Calculations on the gas-phase reaction Si(OEt)4 → SiH(OEt)3 + MeCHO with transition-state theory on r²SCAN-D4//PBE0-D3(BJ) (remark: not checked against measurements) yield a log10 of the high-pressure rate constant in s⁻¹ (200 °C) of -18.3, a log10 of the high-pressure rate constant in s⁻¹ (300 °C) of -12.7 and a log10 of the high-pressure rate constant in s⁻¹ (400 °C) of -8.8.
Calculations on interstitial K in diamond cubic Si (Fd-3m) (in the lowest form on its migration path) with DFT-r2SCAN (remark: this method missed its lab check) yield a relaxation volume (charge +1, Fermi level at the valence band top) of 27.4 Å³ and a relaxation volume (charge +1, Fermi level at the conduction band bottom) of 24.6 Å³.
Calculations on a substitutional nitrogen atom in germanium (charge-state-specific ground-state geometry) with DFT-HSE06 yield a change in formation energy at a hydrostatic volume change of -1.5% (charge 0) of -163 meV, a change in formation energy at a hydrostatic volume change of +1.5% (charge 0) of 153 meV, a change in formation energy at -2% biaxial strain in the (001) plane in the most favourable orientation (charge 0) of -313 meV, a change in formation energy at +2% biaxial strain in the (001) plane in the most favourable orientation (charge 0) of 241 meV, a change in formation energy at -1% strain under uniaxial stress along [110] in the most favourable orientation (charge 0) of -74 meV and a change in formation energy at +1% strain under uniaxial stress along [110] in the most favourable orientation (charge 0) of 60 meV.
With DFT-r2SCAN, we obtain for Y,Sc-codoped polar orthorhombic (Pca2_1) Hf0.5Zr0.5O2 with Y on 3.12% and Sc on 3.12% of the cation sites and compensating vacancies on 1.56% of the O sites (no applied stress, Hf15Zr15YScO63 quasirandom supercell (one configuration), homogeneous reversal via polar-spacer layer interchange) (remark: not checked against measurements) an energy of the reversed state relative to the start, with the dopants left in place of 17.1 meV per formula unit and a spontaneous polarization (half the charge switched along c) of 47.6 μC/cm².
With HSE06-D3(BJ)//r²SCAN+rVV10, we obtain for MoO2Cl2 adsorbed on a full inhibitor layer of (dimethylamino)trimethylsilane (bound by SiMe3(NMe2) + H* → SiC3H9* + C2H7N; 3.9 per nm²) on amorphous Ta2O5 film surface with an areal OH density of 4.7/nm² (1.27 nm² surface unit cell) (remark: not checked against measurements; one patch of a glass that a learned potential made; the slab has a lower form) a molecular adsorption energy (negative if bound) of -0.55 eV.
Calculations on Co(0001): cyclo[CH(CH2CH3)CH2CH2CH2CH2]* → cyclo[C(CH2CH3)CH2CH2CH2CH2]* + H* with RPBE//rev-vdW-DF2 yield an energy of the transition state relative to the gas-phase reactant of 2.09 eV.
With r²SCAN on r²SCAN+rVV10 geometries, we obtain for Ga in place of Zn at the 180° domain wall on (10-10) in wurtzite ZnO (the zigzag inversion boundary IDB*, charge +1, one defect per 101 Å² of wall) (remark: not checked against measurements; uncorrected for its images' field, which can attract the wall) a binding energy to the wall (positive if they attract) of 0.089 eV and a size of its energy difference between the two domains of 0.000 eV.
Calculations on the Σ17 (334)[1-10] symmetric tilt grain boundary in fcc Au with DFT-r2SCAN (remark: not checked against measurements) yield a work of cleaving the perfect crystal on the boundary's planes of 1.83 J/m².